{"formula": "ferroelectric LiNbO3", "sg": "R3c", "case": "Na on Nb's site", "xc": "r²SCAN", "remark": "this charge state isn't settled", "Na–O nearest-neighbour bond length for charge 0 [Å]": 2.08, "off-center displacement of Na (charge state 0) [Å]": 0.47, "Na–O nearest-neighbour bond length for charge -4 [Å]": 2.17, "off-center displacement of Na (charge state -4) [Å]": 0.04}
{"formula": "HZO (HfZrO4)", "sg": "Cmmm", "case": "Na dopant on a Zr site", "xc": "HSE06", "Na–O nearest-neighbour bond length for charge +1 [Å]": 2.14, "off-center displacement of Na (charge state +1) [Å]": 0.13, "Na–O nearest-neighbour bond length for charge 0 [Å]": 2.10, "off-center displacement of Na (charge state 0) [Å]": 0.34, "Na–O nearest-neighbour bond length for charge -3 [Å]": 2.22, "off-center displacement of Na (charge state -3) [Å]": 0.01}
{"formula": "ZrO2", "sg": "Pca21", "case": "Na on Zr's site", "xc": "HSE06", "remark": "this charge state isn't settled", "Na–O nearest-neighbour bond length for charge -3 [Å]": 2.20, "off-center displacement of Na (charge state -3) [Å]": 0.06}
{"formula": "HfO2", "sg": "Pca21", "case": "interstitial Na", "xc": "DD-RSH-CAM", "remark": "this charge state isn't settled", "Na–O nearest-neighbour bond length for charge -1 [Å]": 1.99}
{"formula": "tetragonal germanium dioxide", "case": "Na in an interstitial position", "xc": "r²SCAN", "Na–O nearest-neighbour bond length for charge +1 [Å]": 1.93}
{"formula": "magnesium aluminate spinel", "sg": "Fd-3m", "case": "Na in an interstitial position", "xc": "r²SCAN", "Na–O nearest-neighbour bond length for charge +1 [Å]": 2.01}
{"formula": "HfSiO4", "sg": "I41/amd", "case": "interstitial Na", "xc": "r²SCAN", "remark": "this charge state isn't settled", "Na–O nearest-neighbour bond length for charge -1 [Å]": 1.99}
{"formula": "cubic scandium oxide", "sg": "Ia-3", "case": "Na in an interstitial position", "xc": "DD-RSH-CAM", "remark": "this charge state isn't settled", "Na–O nearest-neighbour bond length for charge -1 [Å]": 2.18, "Na–O nearest-neighbour bond length for charge -2 [Å]": 2.19}